DFT results

(100) BaPt3As surface (space group Cmcm, orthorhombic), 12.7 Å thick film; hybrid DFT (HSE06); DOS within ~0.2 eV of EF 0.212 states/eV per atom